formula & space group & functional & remark & E$_{mix}$ (ref. SrZrO$_{3}$ and SrHfO$_{3}$, both I4/mcm) [meV/atom] \\
\hline
Hf1 O6 Sr2 Zr1 & I4/m, No. 87 & DFT (PBE) & doubtful: the cell and its end members may not have kept one structure & 0.099 \\